When kesterite Ag₂ZnSnTe₄ is calculated with r²SCAN, the highest principal lattice thermal conductivity (LTC) at 300 K from an r2SCAN phonon BTE calculation is 1.70 W/m·K.
We ran full matrix elements in PBEsol, on HSE06's bands on BaPo [Fm-3m] and found that its hole mobility calculated with full matrix elements is 71 cm² V⁻¹ s⁻¹.
We ran Boltzmann equation in PET-MAD, on a structure that the potential relaxed and DFT didn't on iridium antimonide (IrSb₂) [P2₁/c] (temperature: 300) and found that its ratio of coherences' conductivity κC to total lattice thermal conductivity at 300 K (Boltzmann equation, machine-learned force field) is 0.57 %, its relative weight of the four-phonon channel in the scattering of phonons that carry heat, from MLIP-based Boltzmann transport at 300 K is 3.3 %, its phonon mean free path at 50% cumulative lattice thermal conductivity at 300 K (BTE, machine-learning potential) is 83.7 nm, its lattice contribution to the a-axis thermal conductivity at 300 K (MLFF + BTE) is 13.85 W/m·K, its MLIP-based phonon thermal conductivity in the b direction at 300 K from Boltzmann transport theory is 16.22 W/m·K and its MLIP-based BTE lattice thermal conductivity along c at 300 K is 15.13 W/m·K.
We ran r²SCAN on titanium silver carbide (Ti₂AgC) [P6₃/mmc] and found that its ρ_calc is 6.34 g/cm³, its decomposition energy (negative if stable) is 55 meV per atom, its cohesive energy (E_coh) is 5.49 eV atom⁻¹ and its electronic DOS g(EF) is 0.62 per eV per atom.